First-principles data

r2SCAN gives Cu at a Σ = 11 (332)[1-10] symmetric tilt GB in body-centred cubic Mo (one solute per 0.93 nm² of GB, occupying the Mo site that is most compressed) (remark: this method missed its lab check) an energy of the segregated solute minus that of the solute on a substitutional site in bulk Mo of -0.13 eV.